r²SCAN+rVV10 gives Na3La2NpTe6 (C2/m, monoclinic) a formation energy per atom of -1.54 eV/atom.
r2SCAN gives AgZn2Al6 (C2/c, monoclinic) a formation energy per atom of 0.11 eV/atom.